First-principles data

| crystal | space group | system | theory | result |
|---|---|---|---|---|
| α-Al2O3 | R-3c | C on Al's site next to Si on Al's site, charge -1, spin 1/2, about C1 symmetry | r²SCAN on HSE06 geometries | net unpaired spin on all aluminum atoms combined 0.02 electrons; net unpaired spin on all carbon atoms combined 0.71 electrons; net unpaired spin on all oxygen atoms combined 0.27 electrons; net unpaired spin on all silicon atoms combined 0.00 electrons |
| wurtzite AlN | - | Ga_Al-V_N complex, net charge -2, electron spin 1/2, roughly Cs local symmetry | PBEsol on HSE06 geometries | net unpaired spin on all aluminum atoms combined 0.65 electrons; net unpaired spin on all gallium atoms combined 0.05 electrons; net unpaired spin on all nitrogen atoms combined 0.30 electrons |